DFT results

Within r2SCAN+rVV10, a (031)-oriented surface of ZrPbO3 in Amm2, No. 38 is found to have an E_surf of 1.31 J/m².
A (001)-oriented surface of Au5Li6Na in Immm, No. 71 was studied in DFT-r2SCAN, where its E_surf equals 0.61 J/m².
A (12-30)-oriented surface of Nb3Te4 in P6_3/m, No. 176 was studied in DFT-PBEsol, where its E_surf equals 0.71 J/m².
Within DFT-r2SCAN, the (111) surface of VZnAl2 in P4/mmm is found to have an E_surf of 1.23 J/m².